DFT results

Formula & System & Method & Remark & Result \\
\hline
an O vacancy with added 2 H near the interface of SiO2 on Si(001) (model 2) & 0.2 Å into the amorphous SiO2 from interface 1 & TASK & one site in one model; one charge is only metastable; the same calculation in HSE06 missed its lab check & +2/+1 trap level above the silicon valence band edge -0.63 eV; +2/0 trap level above the silicon valence band edge -1.50 eV; +1/0 trap level above the silicon valence band edge -2.36 eV \\
Si monovacancy near the interface between Si4O5N2 and Si(001) & 3.4 Å into the Si from interface 1, at a site bonded to 4 Si & TASK & one site in one model; one charge is only metastable; the defect moves or rebonds away from this site; a nearby site is lower; a lower state of another sort isn't counted; not converged with the cell's size; the same calculation in HSE06 missed its lab check & -2/-3 trap level above the silicon valence band edge 1.29 eV \\